DFT results

## Hg4TeSe3 (space group Pmn21), (110) surface, ending in HgTe over HgSe
r2SCAN+rVV10 results
tensile surface stress averaged over directions: 0.3 N/m

## P-phase copper(I) tetrathiomolybdate, Mg_{Cu} defect
r2SCAN+rVV10 with HSE06 band edges results
remark: further charges may be stable
zero phonon line (hole capture at charge 0): 0.89 eV
relaxation energy (hole capture at charge 0): 0.09 eV
emission peak if radiative (hole capture at charge 0): 0.80 eV
emission width at 300 K (hole capture at charge 0): 0.16 eV

## K5AuP2 (space group P63/mmc), interstitial H
HSE06 results
transition level above valence band (+1/-1): 0.74 eV
transition level below conduction band (+1/-1): 0.49 eV

## cuprous oxide (Cu2O) (space group Fd-3m, cubic), (111) slab, terminated by a half-occupied layer of Cu over O
r²SCAN results
surface energy: 0.63 J/m²

## InGa2As3 (space group Cc), O on As's site, site 4a at 0.36 0.41 0.11
r2SCAN+rVV10 with HSE06 band edges results
zero phonon line (hole capture at charge -1): 0.55 eV
relaxation energy (hole capture at charge -1): 0.24 eV
mean phonon energy (hole capture at charge -1): 18 meV
lower bound on the Huang Rhys factor (hole capture at charge -1): 13.6
classical barrier to nonradiative capture (hole capture at charge -1): 0.10 eV
emission peak if radiative (hole capture at charge -1): 0.31 eV

## α-zirconium diiodide (space group P2_1/m, monoclinic), V_{I} defect, 2e site, x = 0.1, y = 0.25, z = 0.11, in the growth limit that most favours the defect
r2SCAN+rVV10 with HSE06 band edges results
formation energy with Fermi level in mid gap: 1.56 eV

## (001) ordered Cd0.5Zn0.5GeP2 surface (space group I-4, tetragonal), terminated by a half-occupied layer of P over CdGe, from the bulk band edges
r²SCAN results
ionization potential: 5.53 eV

## xenotime YPO4 (space group I41/amd), Ca on Y's site, in the growth that favours it most
r2SCAN with HSE06 band edges results
remark: further charges may be stable
formation energy with Fermi level in mid gap: -1.00 eV

## (001) ordered AgInSe1.5S0.5 surface (space group C2, monoclinic), terminated by Se over In, from the bulk band edges
r2SCAN+rVV10 results
electron affinity: 5.19 eV

## fluorite-type calcium fluoride, Zn–vacancy pair moving on the Ca sublattice, charge state -2
r²SCAN results
migration barrier (in all three dimensions): 1.71 eV
top of the highest hop in which the guest moves: 1.12 eV

## (110) pyroxene NaMnGe2O6 surface, terminated by O over MnO
r2SCAN+U results
surface energy: 0.73 J/m²

## YScSe3 (space group C2/m, monoclinic), Mg_{Sc} defect, 2d site at (0, 0.5, 0.5)
HSE06 results
transition level above valence band (0/-1): 0.01 eV
transition level below conduction band (0/-1): 1.43 eV

## FeSi4P4 (space group P1, triclinic), hole self-trapping
r²SCAN results
remark: no self-trapped carrier was found
trapping energy: 0.00 eV

## (010) Ag2HgSnSe2S2 surface (space group Fmm2, orthorhombic), terminated by a half-occupied layer of Ag2Se2 over HgSnS2
r2SCAN+rVV10 results
tensile surface stress averaged over directions: 0.2 N/m

## Rb2TbScTe4 (space group P2/m, monoclinic), Tb_{Rb} defect, Wyck. 1e, frac. coords [0.5, 0.5, 0]
HSE06 results
remark: 4f levels left out
transition level above valence band (+2/+1): 1.20 eV
transition level below conduction band (+2/+1): 0.51 eV

## ordered Hf0.75Zr0.25O2 (space group P-1, triclinic), Al_{Hf} defect, 2i site at (0.22, 0.21, 0.98)
r2SCAN with HSE06 band edges results
emission width at 300 K (electron capture at charge 0): 0.68 eV

## (11-1) Sr3CuRhO6 surface (space group C2/c, monoclinic), terminated by Sr over Sr and 2 O
r²SCAN results
moment within spheres of topmost atoms (Cu): 0.54 μB
moment within spheres of topmost atoms (Rh): 0.47 μB

## ordered ZnTe0.5Se0.5 (space group I-42d, tetragonal), H_{i} defect, in the growth environment that most promotes this defect
r2SCAN+rVV10 with HSE06 band edges results
formation energy with Fermi level in mid gap: 2.26 eV

## ordered CuGa0.5Al0.5O2 (space group P-3m1, trigonal), Mg_{Al} defect, in the growth environment that most promotes this defect
r2SCAN with HSE06 band edges results
remark: further charges may be stable
formation energy with Fermi level in mid gap: -0.23 eV

## C-type scandium oxide, Zn_{i} defect
DD-RSH-CAM results
transition level above valence band (+2/0): 5.57 eV
transition level below conduction band (+2/0): 1.71 eV
transition level above valence band (0/-1): 6.36 eV
transition level below conduction band (0/-1): 0.92 eV
transition level above valence band (-1/-2): 6.39 eV
transition level below conduction band (-1/-2): 0.89 eV

## sulvanite-type copper vanadium selenide, Mg_{Cu} defect
r2SCAN with HSE06 band edges results
zero phonon line (electron capture at charge +1): 0.95 eV
relaxation energy (electron capture at charge +1): 0.05 eV
emission peak if radiative (electron capture at charge +1): 0.90 eV
emission width at 300 K (electron capture at charge +1): 0.12 eV

## (010) BiZrO4 surface (space group P-1, triclinic), terminated by a half-occupied layer of O over a half-occupied layer of O and Bi
r²SCAN results
empty surface states below conduction bottom: 0.22 eV
tensile surface stress averaged over directions: 1.0 N/m

## hexagonal lanthanum oxide, Fe_{i} migration, charge state +3, unpaired electrons: 5
HSE06 results
remark: The lowest form's or the saddle's largest moves, in the smaller cell and then in HSE06, add up to over 0.8 Å, so HSE06's value is less sure
migration barrier (within the (0 0 1) plane): 1.01 eV

## Ag2Al2Te3Se (space group C2), (110) surface, ending in Ag over Te, from the bulk band edges
r2SCAN+rVV10 results
ionization potential: 5.38 eV